First-principles data

[DFT-r2SCAN] amorphous InGaZnO4 of low density (4.75 g/cm³), O atom (bonded to 2 In and 1 Ga at 1.84 to 2.10 Å), defect-free, quenched sample 8 (remark: such values missed their lab check; a learned potential made the glass): quadrupole coupling C_Q of ¹⁷O = 4.07 MHz, field-gradient asymmetry η = 0.53
[HSE06 on r2SCAN geometries] amorphous In-Zn oxide (In:Zn = 1:1), O atom (bonded to 1 In and 3 Zn at 1.88 to 2.34 Å), defect-free, quenched sample 2 (remark: such values missed their lab check; a learned potential made the glass): quadrupole coupling C_Q of ¹⁷O = -1.63 MHz
[DFT-r2SCAN] amorphous-phase In2O3, O atom (of a hydroxyl; neighbours In at 2.24 Å (which has 6 O), In at 2.26 Å (6 O), In at 2.27 Å (6 O); H at 0.996 Å; 1.0 Å from the defect) at interstitial H (charge -1; as a hydroxyl; nearest metals In at 2.9 Å, In at 2.9 Å, In at 2.9 Å, In at 3.0 Å and In at 3.0 Å) (remark: such values missed their lab check; a learned potential made the glass; it may ionize in a larger cell; metals trap two of the electrons, and in HSE06 such forms are almost never as stable as charge +1; includes a lasting rearrangement of the glass): quadrupole coupling C_Q of ¹⁷O = -4.96 MHz, field-gradient asymmetry η = 0.16
[r2SCAN with semicore states] In-Ga-Zn oxide (amorphous, 10:1:1 metal atomic ratio), O atom (bonded to 3 In at 2.19 to 2.25 Å), defect-free, melt-quenched sample 4 (remark: such values missed their lab check; a learned potential made the glass): quadrupole coupling C_Q of ¹⁷O = 4.57 MHz
[DFT-r2SCAN] amorphous gallium zinc oxide with an atomic Ga:Zn ratio of 2:1, O atom (bonded to 2 Ga and 1 Zn; 3.24 Å from the defect) at an O vacancy holding one H (charge -1; as H on metal; the missing O was bonded to 3 Ga; nearest metals Ga at 1.4 Å, Ga at 1.6 Å, Ga at 2.2 Å, Ga at 3.4 Å and Zn at 3.4 Å) (remark: such values missed their lab check; a learned potential made the glass; metals trap two of the electrons, and in HSE06 such forms are almost never as stable as charge +1): quadrupole coupling C_Q of ¹⁷O = 5.62 MHz, field-gradient asymmetry η = 0.63
[HSE06 on r2SCAN geometries] In-Ga-Zn oxide (amorphous, 2:3:1 metal atomic ratio), O atom (neighbours Ga at 1.87 Å (which has 3 O), Ga at 1.90 Å (5 O), Ga at 1.96 Å (5 O); 3.82 Å from the defect) at an O vacancy holding one H (charge -1; as H on metal; the missing O was bonded to 1 In and 2 Ga; nearest metals Ga at 2.0 Å, In at 2.1 Å, Ga at 2.2 Å, Ga at 2.6 Å and Ga at 3.4 Å) (remark: such values missed their lab check; a learned potential made the glass; it may ionize in a larger cell; metals trap two of the electrons, and in HSE06 such forms are almost never as stable as charge +1): quadrupole coupling C_Q of ¹⁷O = 3.25 MHz, field-gradient asymmetry η = 0.71
[LAK on r2SCAN geometries] In-Ga-Zn oxide (amorphous, 5:1:6 metal atomic ratio), O atom (bonded to 2 In and 1 Zn; 2.91 Å from the defect) at interstitial H (charge -1; as a hydroxyl; nearest metals Zn at 2.3 Å, Zn at 2.4 Å, In at 2.7 Å, In at 2.7 Å and In at 3.1 Å) (remark: such values missed their lab check; a learned potential made the glass; metals trap two of the electrons, and in HSE06 such forms are almost never as stable as charge +1; includes a lasting rearrangement of the glass): quadrupole coupling C_Q of ¹⁷O = -4.79 MHz
[HSE06 on r2SCAN geometries] In-Ga-Zn oxide (amorphous, 1:3:2 metal atomic ratio), O atom (bonded to 1 In and 2 Ga at 1.83 to 2.30 Å), defect-free, melt-quenched sample 3 (remark: such values missed their lab check; a learned potential made the glass): quadrupole coupling C_Q of ¹⁷O = -2.87 MHz